Simulation summary

According to r²SCAN, an O atom (bonded to 1 In, 1 Ga and 2 Zn; 2.64 Å from the defect) at an O vacancy with one H 3.6 Å away (charge -1; as H on metal; the missing O was bonded to 3 In; the metals nearest to the vacant site are Ga at 1.7 Å, In at 1.7 Å, In at 2.3 Å, In at 3.1 Å and In at 3.1 Å) in amorphous In-Ga-Zn oxide (In:Ga:Zn = 3:1:1) (remark: not checked against measurements; a learned potential made the glass; it may ionize in a larger cell; metals trap two of the electrons, and in HSE06 such forms are almost never as stable as charge +1; without the cell's charged background, about 0.2 eV higher per unit of positive charge; with the core hole its sign may differ) has an initial-state O 1s core-level binding energy shift relative to the O average in the defect-free film of 0.34 eV and a defect-induced initial-state shift in the O 1s binding energy of the same atom of 0.20 eV. According to RPBE + harmonic transition-state theory on rescaled rev-vdW-DF2 geometries and vibrations, inward diffusion of C at the Si-terminated ZrSi2(021) surface (axes c < a < b, 1.6 C atoms/nm², from its most stable site up to 2.58 Å deep to that 2.58 to 5.16 Å deep) (remark: not checked against measurements; a host atom moved far off its site) has a log₁₀[k(200 °C)/s⁻¹] of -10.8, a log₁₀[k(300 °C)/s⁻¹] of -6.6 and a log₁₀[k(400 °C)/s⁻¹] of -3.7. At the rev-vdW-DF2 level, the band of the bend of OH bonded to two Zn (the higher in wavenumber of 2 such; one mode per cell) at the reacting site before the step O-H* + O-WF5* → (O)2WF4* + HF (earlier: WF6 binds at O-H and loses F as HF) on amorphous InGaZnO4 surface carrying 6.9 × 10¹⁴ OH/cm² (lateral cell size 1.2 nm²) (remark: such values missed their lab check in r2SCAN+rVV10; one small patch, and a learned potential made the glass) shows a harmonic vibrational wavenumber ν̃ of 890 cm-1. According to rev-vdW-DF2 on r2SCAN+rVV10 geometries, the system of one F atom and a single unsupported 1H-WSe2 sheet without defects (transition-state structure for through-plane transport) has a total spin magnetic moment of 1 Bohr magnetons. According to r2SCAN+rVV10, the 6-cation-layer CeO2(111) slab (fluorite, Fm-3m) in vacuum (1×2 cell, bare, 1 Zr_Ce per 102 Å² cell, dopants in the middle layers) (remark: not checked against measurements) has an average bond-vector distortion on doping, cation layer 1 from the surface, two-face average of 0.01 Å, an average bond-vector distortion on doping, cation layer 2 from the surface, two-face average of 0.01 Å and an average bond-vector distortion on doping, cation layer 3 from the surface, two-face average of 0.03 Å. At the PBE0-D3(BJ)//ωB97X-D3(BJ) level, gaseous CuF(hfac)⁺ (triplet, cation of: fluoro(hexafluoroacetylacetonato)copper) (remark: the singlet is spin-contaminated, so the true gap is probably about twice this; a ground state's spin is unsure) shows a relative electronic energy of the singlet (triplet = 0) of 0.03 eV. According to GGA-PBEsol, a kink in the step along [1-11] on the (110) surface of W in Im-3m (kinked (11 7 -2) surface without reconstruction, kink separation 7.3 Å, terraces of width 8.7 Å, 7-coordinate tungsten atom counting bonds up to 3.28 Å) has a displacement u⊥ from the bulk lattice site (normal to the vicinal plane, positive outwards) of -0.22 Å, an average relative bond-length change Δd/d_bulk of -3.7 % and an occupied d-band center relative to the Fermi level of -2.17 eV. According to PBEsol + Kubo-Greenwood, randomly placed Cl atoms on Ir sites in IrAl in Pm-3m (6.1 per 100 lattice sites, or 12% of the Ir sites, atoms at rest, averaged over directions) (remark: spin-orbit coupling, which is left out, would probably raise it; many defects may have changed form on relaxing; not fully relaxed) has a residual resistivity ρ0 of 141 micro-ohm cm and a residual resistivity per unit defect concentration of 23 μΩ cm per % of sites. According to r2SCAN+rVV10, the band of the Mo-O stretch of O bonded to Mo and Ti (one mode per cell) at the reacting site after the step MoO2Cl2 → MoO2Cl* + Cl* on bare anatase TiO2(101) (1.2 nm² cell) (remark: the product may have lower forms) has a d_avg of the bonds involved in the stretching mode of 1.748 Å and a longitudinal Cartesian force constant between the bonded atoms of 35.7 eV/Å². At the DD-PBE0 on HSE06 geometries level, Mn_{Ga} in GaN (charge +1, spin 3/2, about Cs symmetry, nucleus: Mn with 4 N at 1.87 to 1.91 Å, part of the defect and with the most spin) (remark: transition-metal guests' couplings missed their lab check; the orbital term is left out, and may be large) shows an isotropic hyperfine constant a of ⁵⁵Mn of -88.3 MHz and a dipolar part T of the ⁵⁵Mn hyperfine interaction (A∥ = a_iso + 2T) of -28.2 MHz. At the r²SCAN level, the Si-N pair (Si on Ru's site and interstitial N) in Ru in P63/mmc (96-site supercell) (remark: not checked against measurements; the interaction reaches far, so further shells and periodic images may matter; only an order of magnitude, with no vibrational entropy) shows a base-10 logarithm of the mass-action constant for pair formation at 100 °C (dilute solution, concentrations per host atom) of 7.5 and a base-10 logarithm of the mass-action constant for pair formation at 400 °C (dilute solution, concentrations per host atom) of 4.6. According to r2SCAN+rVV10 on r2SCAN geometries, the recoil ejection of O from the surface of fluorinated monoclinic HfO2(-111) at a coverage of 18.3 F nm⁻² (O bound to the surface by 3 O-Hf bonds and 1.84 Å lower than the top atom of the slab, kicked 50° off the outward normal along a random unobstructed azimuth, 1.31 nm² lateral cell, 0 K) (remark: not checked against measurements) has a frozen-geometry removal energy E_rem of neutral O of 10.01 eV. At the r²SCAN level, La on Zr's site next to a vacancy of O in HfZrO4 in Pc (polar orthorhombic phase, Hf and Zr in alternate (001) planes, charge -1, on the O site with 2 Zr at 2.04 to 2.16 Å and 1 Hf at 2.13 Å, atom: O with 2 Hf at 2.09 to 2.21 Å, 1 Zr at 2.17 Å and 1 La at 2.48 Å, 2.5 Å from the defect) (remark: the vacancy's electrons may be shared out unevenly) shows a ground-state Bader charge of O of -1.34 e and a defect-induced change in the Bader charge on oxygen of 0.00 e. According to harmonic transition-state theory on optB88-vdW//rev-vdW-DF2, the reaction CH3OH* → CH3O* + H* on Rh(111) precovered with 11.9 F per nm² (1.01 nm² cell) (remark: the same calculation in rev-vdW-DF2 missed its lab check on clean surfaces' barriers) has a log10 of the forward rate coefficient in s⁻¹ at 200 °C of -7.3, a log10 of the forward rate coefficient in s⁻¹ at 300 °C of -3.7, a log10 of the forward rate coefficient in s⁻¹ at 400 °C of -1.1, a log10 of the reverse rate coefficient in s⁻¹ per surface site at 300 °C, for unit coverages of the reacting species of 8.5 and a base-10 logarithm of the reaction probability per incident gas molecule at 300 °C, if not blocked by the layer of -8.2. According to r2SCAN+rVV10, a shorted FeCAP made of (001)-oriented Pca21 Hf0.5Zr0.5O2 and Mo(110) electrodes (8 cation planes thick, ordered alloy, bcc Mo strained to fit the film, abrupt single-domain model, polarization counted from cubic fluorite, polarized from bottom to top, with one added H atom in the bottom electrode, one per 79 Å², neutral cell) (remark: not checked against measurements) has a shortest relaxed H–Mo distance from the added H of 1.89 Å. At the LAK ΔSCF on r2SCAN geometries level, an In atom (neighbours O at 2.04, 2.15, 2.16 and 2.28 Å; H at 1.86 Å; nearest metal Ga at 3.23 Å; 1.86 Å from the defect) at an O vacancy holding two H (charge 0; as two H on metals; the missing O was bonded to 2 In, 1 Ga and 1 Zn; nearest metals In at 2.0 Å, In at 2.2 Å, Ga at 2.3 Å, Zn at 2.8 Å and Ga at 3.3 Å) in amorphous phase of In-Ga-Zn-O with 3:1:2 cation stoichiometry (remark: not checked against measurements; a learned potential made the glass; includes a lasting rearrangement of the glass) shows a XPS chemical shift ΔEb of the In 3d level relative to its mean in the defect-free film of 0.12 eV.